Relaxed structures from a DFT study of the As vacancy at the Ga core of the perfect 60° dislocation in GaAs (F-43m)

They can include metastable forms and reference structures, such as a clean host or a free molecule. Learned potentials proposed many of the starting structures, and made any amorphous part.

The defect in the dipole's cell (As287Ga288, charge -1), relaxed in r2SCAN:
575
Lattice="18.9511 -19.7375 -0.8986 22.6495 19.7375 0.508 0 0 16.0337" pbc="T T T"
As 23.036 -3.693 -0.002
Ga 18.338 -2.879 -0.004
Ga 25.356 -2.865 -0.018
Ga 26.878 0.589 -0.032
Ga 23.194 -6.154 0.132
As 16.103 -3.756 0.088
As 20.641 -16.857 0.218
Ga 23.02 -16.019 0.212
As 23.191 -13.547 0.239
As 25.618 -10.246 0.228
Ga 20.93 -9.443 0.222
As 20.885 -6.982 0.16
As 27.988 -6.861 0.196
Ga 16.268 -6.198 0.227
As 30.453 -3.37 0.193
Ga 16.108 -16.039 0.28
As 16.27 -13.586 0.334
Ga 18.573 -12.74 0.27
Ga 25.554 -12.745 0.251
As 18.625 -10.283 0.269
Ga 27.962 -9.394 0.262
Ga 30.339 -5.931 0.269
Ga 14.065 -9.489 0.393
As 14.014 -7.065 0.394
Ga 11.646 -3.028 0.417
As 11.137 -0.652 0.388
As 11.783 -10.298 0.519
Ga 33.005 -2.724 0.522
Ga 9.476 -6.385 0.623
As 7.165 -7.07 0.727
As 9.473 -3.999 0.747
As 40.426 -0.43 0.671
Ga 36.053 0.413 0.707
As 33.751 -0.374 0.779
Ga 5.174 -2.861 0.882
As 36.461 2.856 0.857
Ga 32.104 3.985 1.033
Ga 34.432 7.033 0.974
As 5.709 -0.442 1.08
Ga 8.134 0.329 1.071
Ga 1.195 0.441 1.055
Ga 30.544 0.769 1.136
As 8.817 2.747 1.141
As 32.119 6.368 1.074
As 29.876 3.116 1.165
As 11.31 6.014 1.248
Ga 27.587 7.026 1.216
As 27.531 9.457 1.249
Ga 29.819 10.254 1.162
Ga 11.349 3.459 1.263
As 25.316 6.186 1.337
Ga 13.646 6.937 1.322
As 13.657 9.46 1.272
Ga 16.004 10.281 1.349
Ga 25.337 13.585 1.345
Ga 25.437 3.741 1.406
As 18.398 6.156 1.403
Ga 20.704 6.988 1.399
As 20.668 9.447 1.377
Ga 22.974 10.283 1.352
As 23.032 12.739 1.385
As 16.071 12.764 1.359
Ga 18.43 13.562 1.403
As 25.508 16.038 1.426
As 14.441 -0.545 1.547
As 16.242 2.839 1.457
As 23.201 2.863 1.487
Ga 18.544 3.69 1.483
As 18.632 16.024 1.467
Ga 21.001 16.87 1.473
As 21.353 -0.442 1.735
As 28.409 -0.298 1.68
Ga 16.668 0.389 1.662
Ga 23.605 0.429 1.731
As 19.528 -3.713 2.02
As 26.626 -3.631 2.047
Ga 21.808 -2.88 1.975
Ga 14.933 -2.931 2.074
Ga 28.975 -2.739 2.068
Ga 19.53 -16.022 2.232
Ga 22.036 -12.727 2.244
As 22.096 -10.26 2.229
Ga 24.427 -9.436 2.223
As 17.425 -7.015 2.23
As 24.401 -6.96 2.155
Ga 19.704 -6.169 2.157
Ga 26.731 -6.11 2.178
As 17.198 -16.881 2.271
As 19.707 -13.562 2.268
As 29.118 -10.295 2.287
Ga 17.481 -9.463 2.28
As 31.49 -6.868 2.307
Ga 15.168 -12.742 2.353
As 15.198 -10.304 2.38
Ga 12.872 -6.272 2.417
As 12.752 -3.858 2.402
Ga 10.639 -9.531 2.546
Ga 33.874 -6.125 2.472
As 34.058 -3.657 2.543
As 10.616 -7.131 2.603
Ga 36.478 -2.864 2.591
As 37.033 -0.443 2.736
Ga 39.385 0.417 2.712
Ga 32.488 0.638 2.657
Ga 6.081 -6.221 2.757
Ga 8.465 -3.103 2.795
As 6.163 -3.786 2.859
Ga 35.417 3.759 2.873
As 33.139 3.018 2.973
As 35.53 6.189 2.95
As 9.047 -0.731 3.098
As 2.272 -0.414 3.055
Ga 4.648 0.436 3.082
As 5.199 2.867 3.113
Ga 7.646 3.627 3.139
Ga 30.989 7.108 3.103
Ga 28.774 3.879 3.174
As 7.756 6.124 3.161
As 28.715 6.292 3.23
Ga 10.134 6.909 3.229
As 30.964 9.51 3.156
As 12.658 2.709 3.306
As 24.117 9.452 3.343
Ga 12.49 10.34 3.256
Ga 26.405 10.287 3.271
As 26.433 12.727 3.328
Ga 13.14 0.236 3.428
As 26.592 2.927 3.411
Ga 14.977 3.643 3.417
As 14.87 6.13 3.351
As 21.879 6.163 3.404
Ga 17.2 6.972 3.393
Ga 24.163 7.001 3.354
As 17.179 9.447 3.362
Ga 19.508 10.268 3.381
As 19.577 12.732 3.404
Ga 21.904 13.57 3.398
Ga 24.438 16.888 3.448
As 19.759 2.86 3.509
Ga 22.033 3.709 3.482
As 22.103 16.027 3.467
As 17.895 -0.445 3.712
As 24.87 -0.416 3.74
Ga 20.155 0.414 3.704
Ga 27.108 0.522 3.654
As 23.028 -3.697 4.013
Ga 18.34 -2.879 4.003
Ga 25.337 -2.857 4.007
Ga 23.189 -6.162 4.144
As 16.104 -3.755 4.095
As 20.641 -16.858 4.23
Ga 23.019 -16.022 4.223
As 23.185 -13.554 4.249
As 25.607 -10.264 4.238
Ga 20.928 -9.448 4.232
As 20.881 -6.986 4.171
As 27.964 -6.904 4.209
Ga 16.27 -6.197 4.234
As 30.345 -3.415 4.176
Ga 16.105 -16.043 4.286
As 16.269 -13.587 4.344
Ga 25.549 -12.756 4.261
Ga 18.572 -12.743 4.28
As 18.624 -10.286 4.28
Ga 27.954 -9.422 4.276
Ga 30.307 -5.967 4.274
Ga 14.068 -9.489 4.4
As 14.015 -7.065 4.402
Ga 11.648 -3.023 4.428
As 11.136 -0.647 4.397
As 11.785 -10.301 4.526
Ga 32.892 -2.714 4.507
Ga 9.479 -6.377 4.636
As 7.166 -7.056 4.742
As 40.453 -0.441 4.703
As 33.448 -0.287 4.714
Ga 35.876 0.439 4.7
As 9.475 -3.993 4.758
Ga 5.175 -2.864 4.891
As 36.444 2.861 4.856
Ga 32.145 3.939 5.004
Ga 34.439 7.028 4.974
As 5.705 -0.443 5.091
Ga 8.131 0.327 5.08
Ga 1.21 0.441 5.075
As 8.814 2.746 5.149
As 32.13 6.334 5.075
As 29.896 3.119 5.176
Ga 27.565 7.071 5.244
Ga 29.818 10.273 5.183
Ga 11.347 3.458 5.272
As 11.308 6.013 5.256
Ga 13.644 6.935 5.332
As 13.655 9.456 5.283
As 27.525 9.491 5.27
Ga 25.438 3.743 5.41
As 18.398 6.156 5.409
As 25.311 6.19 5.354
Ga 20.705 6.987 5.404
As 20.67 9.447 5.383
Ga 16.005 10.27 5.362
Ga 22.975 10.287 5.353
As 23.032 12.742 5.39
As 16.077 12.75 5.377
Ga 18.434 13.556 5.416
Ga 25.342 13.577 5.353
As 25.509 16.033 5.435
As 16.242 2.839 5.462
As 23.202 2.864 5.497
Ga 18.544 3.691 5.488
As 18.641 16.015 5.487
Ga 21.009 16.862 5.489
As 14.442 -0.545 5.554
As 21.374 -0.436 5.738
Ga 16.67 0.389 5.669
Ga 23.637 0.427 5.705
As 28.276 -0.351 5.751
As 19.525 -3.714 6.03
Ga 21.801 -2.877 5.987
As 26.61 -3.644 6.063
Ga 14.935 -2.932 6.083
Ga 28.96 -2.76 6.11
Ga 30.27 0.909 6.066
Ga 19.522 -16.026 6.241
As 22.091 -10.265 6.24
Ga 24.421 -9.445 6.233
As 17.424 -7.015 6.239
As 24.392 -6.968 6.168
Ga 19.702 -6.17 6.168
Ga 26.72 -6.123 6.189
As 17.185 -16.886 6.28
As 19.701 -13.565 6.279
Ga 22.032 -12.732 6.254
As 29.116 -10.304 6.301
Ga 17.481 -9.464 6.29
As 31.478 -6.868 6.315
Ga 15.172 -12.74 6.363
As 15.198 -10.303 6.39
Ga 12.874 -6.273 6.425
As 12.754 -3.859 6.41
Ga 33.861 -6.114 6.466
As 34.021 -3.636 6.516
Ga 10.641 -9.535 6.555
As 10.618 -7.134 6.612
Ga 36.455 -2.86 6.587
As 36.948 -0.428 6.702
Ga 39.334 0.417 6.696
Ga 6.082 -6.219 6.773
Ga 8.465 -3.102 6.806
Ga 32.561 0.711 6.809
As 6.164 -3.785 6.87
Ga 35.447 3.772 6.885
As 33.157 3.071 7
As 35.532 6.198 6.961
As 9.05 -0.731 7.107
As 2.271 -0.416 7.077
Ga 4.648 0.434 7.098
As 5.198 2.865 7.124
Ga 30.999 7.093 7.105
Ga 7.646 3.625 7.15
Ga 28.763 3.908 7.194
As 7.755 6.119 7.172
As 28.712 6.312 7.239
Ga 10.133 6.903 7.241
As 30.968 9.499 7.162
As 12.658 2.709 7.314
Ga 24.15 7.026 7.35
As 24.11 9.468 7.35
Ga 12.486 10.338 7.266
Ga 26.403 10.291 7.297
As 26.434 12.73 7.344
Ga 13.142 0.235 7.436
As 26.589 2.926 7.414
Ga 14.978 3.642 7.425
As 14.871 6.13 7.36
As 21.875 6.164 7.409
Ga 17.201 6.969 7.403
As 17.18 9.445 7.374
Ga 19.51 10.266 7.39
As 19.578 12.73 7.417
Ga 21.907 13.565 7.41
As 19.751 2.86 7.514
Ga 22.022 3.708 7.482
As 22.106 16.022 7.484
Ga 24.439 16.886 7.457
As 17.898 -0.445 7.717
Ga 20.158 0.414 7.702
Ga 27.034 0.508 7.714
As 24.816 -0.425 7.764
As 23.02 -3.7 8.024
Ga 18.34 -2.88 8.014
Ga 25.327 -2.859 8.025
As 16.104 -3.757 8.106
As 20.629 -16.861 8.24
Ga 23.013 -16.025 8.232
As 25.605 -10.264 8.248
Ga 20.923 -9.451 8.243
As 20.876 -6.989 8.181
As 27.96 -6.902 8.221
Ga 16.27 -6.2 8.245
Ga 23.183 -6.164 8.157
As 30.339 -3.411 8.201
Ga 16.102 -16.046 8.3
As 23.183 -13.556 8.258
Ga 25.547 -12.757 8.271
Ga 18.567 -12.746 8.292
As 18.619 -10.288 8.291
Ga 27.951 -9.421 8.286
Ga 30.302 -5.965 8.289
As 16.263 -13.59 8.356
Ga 14.065 -9.493 8.41
As 14.014 -7.069 8.413
Ga 11.647 -3.027 8.436
As 11.139 -0.651 8.405
As 11.783 -10.306 8.537
Ga 32.892 -2.741 8.517
Ga 9.478 -6.384 8.646
As 40.39 -0.43 8.708
Ga 35.897 0.428 8.733
As 7.168 -7.071 8.752
As 9.474 -3.999 8.767
As 33.492 -0.333 8.779
Ga 5.178 -2.861 8.9
As 36.441 2.854 8.875
Ga 32.121 3.942 9.041
Ga 34.434 7.022 8.989
As 5.717 -0.443 9.098
Ga 8.139 0.329 9.089
Ga 1.174 0.44 9.081
As 32.124 6.335 9.093
As 8.818 2.748 9.159
As 29.873 3.13 9.2
Ga 29.821 10.253 9.194
Ga 11.351 3.459 9.282
As 11.309 6.015 9.267
As 25.294 6.222 9.347
Ga 13.645 6.938 9.341
Ga 27.57 7.041 9.277
As 13.654 9.463 9.293
As 27.529 9.469 9.288
Ga 25.413 3.794 9.379
As 18.399 6.152 9.418
Ga 20.704 6.985 9.41
As 20.669 9.444 9.392
Ga 16.002 10.284 9.368
Ga 22.974 10.281 9.368
As 23.035 12.736 9.402
As 16.066 12.771 9.38
Ga 18.427 13.566 9.422
Ga 25.339 13.584 9.362
As 25.513 16.036 9.443
As 16.24 2.835 9.471
As 23.192 2.875 9.495
Ga 18.541 3.687 9.496
As 18.621 16.03 9.49
Ga 20.993 16.867 9.493
As 14.441 -0.549 9.562
As 21.356 -0.433 9.75
Ga 16.668 0.385 9.674
Ga 23.61 0.439 9.722
As 28.226 -0.326 9.811
As 19.528 -3.714 10.042
Ga 21.805 -2.871 10.002
As 26.609 -3.63 10.079
Ga 14.932 -2.937 10.092
Ga 28.953 -2.727 10.134
Ga 30.244 0.904 10.055
As 22.092 -10.263 10.25
Ga 24.422 -9.438 10.242
As 24.394 -6.961 10.179
Ga 19.702 -6.169 10.18
Ga 26.719 -6.106 10.199
As 17.173 -16.888 10.298
Ga 19.515 -16.027 10.253
As 19.699 -13.566 10.289
Ga 22.031 -12.73 10.263
As 29.116 -10.293 10.314
Ga 17.476 -9.468 10.302
As 17.423 -7.019 10.25
As 31.478 -6.852 10.331
Ga 15.16 -12.749 10.377
As 15.191 -10.312 10.401
Ga 12.869 -6.281 10.435
As 12.751 -3.865 10.42
Ga 33.861 -6.1 10.483
As 34.017 -3.619 10.544
Ga 10.634 -9.548 10.567
As 10.614 -7.145 10.623
Ga 36.444 -2.852 10.601
Ga 39.297 0.417 10.73
Ga 6.08 -6.218 10.776
Ga 8.465 -3.102 10.813
As 36.889 -0.417 10.773
Ga 32.517 0.671 10.839
As 6.164 -3.784 10.878
Ga 35.433 3.758 10.907
As 33.146 3.021 11.004
As 35.518 6.181 10.975
As 9.051 -0.732 11.116
As 2.277 -0.417 11.065
Ga 4.652 0.437 11.096
As 5.201 2.868 11.13
Ga 30.99 7.066 11.135
Ga 7.648 3.628 11.158
As 7.757 6.124 11.181
As 30.966 9.476 11.179
As 12.659 2.708 11.323
Ga 28.792 3.825 11.314
As 28.719 6.252 11.267
Ga 10.135 6.91 11.252
Ga 12.486 10.348 11.278
Ga 26.397 10.299 11.298
As 26.43 12.735 11.349
Ga 13.143 0.234 11.445
As 26.543 2.993 11.366
Ga 14.978 3.641 11.434
As 14.872 6.13 11.367
As 21.871 6.167 11.42
Ga 17.201 6.97 11.408
Ga 24.152 7.011 11.372
As 17.18 9.446 11.376
As 24.111 9.459 11.365
Ga 19.51 10.265 11.396
As 19.579 12.729 11.416
Ga 21.907 13.565 11.413
As 19.749 2.859 11.524
Ga 22.019 3.713 11.485
As 22.106 16.021 11.479
Ga 24.44 16.886 11.461
As 17.885 -0.451 11.727
Ga 20.142 0.411 11.71
As 24.815 -0.392 11.765
Ga 26.998 0.633 11.806
As 23.045 -3.678 12.035
Ga 18.332 -2.887 12.021
As 16.096 -3.768 12.114
Ga 25.356 -2.81 12.053
As 20.642 -16.857 12.243
Ga 23.02 -16.019 12.238
As 20.888 -6.979 12.191
As 27.968 -6.872 12.231
Ga 23.197 -6.142 12.171
As 30.352 -3.366 12.217
Ga 16.083 -16.052 12.317
As 23.189 -13.548 12.266
Ga 18.566 -12.745 12.301
Ga 25.552 -12.747 12.28
As 18.624 -10.287 12.299
As 25.612 -10.251 12.256
Ga 20.93 -9.442 12.253
Ga 27.954 -9.401 12.299
Ga 16.257 -6.214 12.254
Ga 30.304 -5.935 12.307
As 16.259 -13.594 12.366
Ga 14.038 -9.526 12.42
As 14 -7.093 12.42
Ga 11.648 -3.027 12.444
As 11.139 -0.651 12.414
As 11.752 -10.364 12.545
Ga 32.865 -2.685 12.532
Ga 9.477 -6.381 12.652
As 40.446 -0.441 12.684
As 7.165 -7.063 12.756
As 9.474 -3.996 12.775
Ga 35.755 0.435 12.805
Ga 5.174 -2.861 12.907
As 33.273 -0.263 12.943
As 36.413 2.846 12.902
Ga 34.373 6.946 13.004
As 5.709 -0.442 13.104
Ga 8.134 0.328 13.096
Ga 1.207 0.441 13.072
Ga 32.037 3.725 13.07
As 32.063 6.176 13.1
As 29.824 2.648 13.211
As 8.817 2.747 13.167
Ga 29.816 10.265 13.195
Ga 11.35 3.458 13.289
As 11.31 6.015 13.275
Ga 13.646 6.937 13.348
Ga 27.565 7.067 13.259
As 13.657 9.461 13.299
As 27.521 9.487 13.285
Ga 25.416 3.754 13.387
As 18.398 6.155 13.427
As 25.305 6.199 13.374
Ga 20.704 6.986 13.422
As 20.668 9.447 13.401
Ga 16.006 10.277 13.372
Ga 22.974 10.283 13.377
As 23.031 12.739 13.41
As 16.075 12.76 13.38
Ga 18.435 13.559 13.423
Ga 25.337 13.583 13.371
Ga 28.742 0.189 13.539
As 16.241 2.837 13.481
As 23.181 2.882 13.511
Ga 18.543 3.69 13.505
As 18.637 16.018 13.483
As 25.508 16.037 13.452
Ga 21.006 16.86 13.494
As 14.44 -0.549 13.572
Ga 16.667 0.386 13.685
Ga 23.578 0.45 13.697
As 21.339 -0.439 13.758
As 19.522 -3.716 14.048
Ga 21.799 -2.877 14.001
As 26.757 -3.444 14.076
Ga 14.931 -2.937 14.099
Ga 24.45 -9.395 14.249
As 24.448 -6.899 14.184
Ga 19.698 -6.172 14.184
Ga 26.786 -5.983 14.205
Ga 29.192 -2.366 14.2
As 17.197 -16.881 14.295
Ga 19.531 -16.017 14.255
As 19.714 -13.555 14.294
Ga 22.045 -12.712 14.27
As 29.121 -10.293 14.316
As 22.115 -10.238 14.256
Ga 17.471 -9.471 14.305
As 17.419 -7.022 14.256
As 31.491 -6.857 14.329
Ga 15.146 -12.758 14.381
As 15.186 -10.318 14.408
Ga 12.868 -6.282 14.44
As 12.751 -3.866 14.426
Ga 33.876 -6.107 14.477
As 34.043 -3.637 14.515
Ga 10.63 -9.55 14.567
As 10.613 -7.147 14.626
Ga 36.471 -2.865 14.595
As 37.015 -0.441 14.689
Ga 39.374 0.419 14.687
Ga 6.079 -6.217 14.784
Ga 8.463 -3.101 14.821
As 6.162 -3.783 14.885
Ga 35.377 3.729 14.927
As 35.504 6.163 14.988
As 9.048 -0.731 15.123
As 2.272 -0.414 15.078
Ga 4.649 0.436 15.107
As 5.201 2.868 15.137
As 33.091 2.967 15.078
Ga 30.981 7.065 15.105
Ga 32.231 0.625 15.18
Ga 7.648 3.628 15.165
Ga 28.84 3.805 15.157
As 7.758 6.124 15.188
As 28.713 6.234 15.212
As 30.96 9.476 15.167
As 12.659 2.708 15.332
Ga 10.136 6.91 15.257
Ga 12.491 10.348 15.281
Ga 26.4 10.295 15.308
As 26.601 2.942 15.405
Ga 14.979 3.642 15.443
As 14.872 6.13 15.376
As 21.874 6.167 15.433
Ga 17.201 6.971 15.419
Ga 24.154 7.011 15.378
As 17.179 9.447 15.386
As 24.112 9.459 15.374
Ga 19.509 10.268 15.406
As 19.576 12.732 15.428
As 26.43 12.733 15.359
Ga 21.905 13.566 15.425
Ga 13.141 0.234 15.454
As 19.751 2.863 15.536
Ga 22.022 3.713 15.507
As 22.103 16.024 15.493
Ga 24.437 16.889 15.471
As 17.89 -0.445 15.739
As 24.763 -0.442 15.749
Ga 20.147 0.417 15.724
